self-trapped holes (a peroxide at charge +2) in amorphous In-Ga-Zn oxide (In:Ga:Zn = 4:2:3) was studied in HSE06 (relaxed in HSE06) (remark: a learned potential made the glass; not checked against measurements, and a related check on crystals missed), where its s.d. of the (+2/0) transition energy level across sites at the valence band maximum (VBM) equals 0.17 eV and its σ[ε(+2/0) − Ev] across sites at the VBM equals 0.14 eV.